- Cs3ClF2 [#164]: r²SCAN+rVV10 electron effective mass 0.47 m_e
- Hg2LiIO6 [#148]: r2SCAN meta-GGA electron effective mass 0.31 m_e